PtCoAl (space group P6̄2m)
functional: EAM (force field)
remark: without LO-TO splitting
highest Γ-point phonon frequency: 423 1/cm

Ru9Al (space group P-6m2), -1% biaxial strain in the (11-20) plane
functional: r2SCAN
lattice parameter a: 2.708 Å
c-axis lattice parameter: 20.92 Å
crystallographic density Dx: 11.61 g cm⁻³
mean nearest-neighbour (NN) spacing: 2.608 Å
shortest Al–neighbor distance in the first coordination shell: 2.587 Å
longest Al–X distance (X = first-shell neighbor): 2.743 Å

Mg₂Hf₂SnO₈ (space group C2/m)
functional: SevenNet-0 (machine-learned potential)
remark: without LO-TO splitting
highest Γ-point phonon frequency: 654 1/cm

Hf₂ZrN₂ (space group R3m), 10 GPa
functional: LDA
density of states within about 0.2 eV of the Fermi energy: 0.446 states/eV per atom

HfTiZr₄Ga₄ (space group P4/m)
functional: HSE06
net spin moment: 0.42 μB per atom

InSbF₆ (space group R3̄)
functional: PBEsol
remark: without LO-TO splitting
highest Γ-point phonon frequency: 593 1/cm

Hf₃SnSe₇Te (space group P3m1)
functional: optB88-vdW
density of states within about 0.4 eV of the Fermi energy: 0.211 states/eV per atom

Mg₄La₂NdAg₄ (space group Immm)
functional: SOGGA
density of states within about 0.4 eV of the Fermi energy: 1.294 states/eV per atom
near-EF spin polarization: 42.03 %
maximum atom-resolved spin moment: 3.248 μ_B

Gd₃Pd₆Sb₅ (space group Pmmn)
functional: PBE+U
V/N: 21.5 Å³ per atom

TaNbCo₄Mo₂ (space group P4̄m2)
functional: r2SCAN-L
remark: doubtful: it includes the strain energy of another functional's geometry
formation enthalpy: 0.21 eV/atom

W₂Zr₃N₅ (space group P6̄m2), fixed W₂Mo₃N₅ cell
functional: LDA
density of states within about 0.2 eV of the Fermi energy: 0.224 states/eV per atom

Ru₃Ga₂B₂ (space group Cmmm), +3.6% strain applied along the [001] axis
functional: PET-OMAD-S (machine-learned potential)
ΔE vs. the undeformed cell: 8.520 meV/atom
longitudinal stress in uniaxial tension (+) or compression (−): 5.136 GPa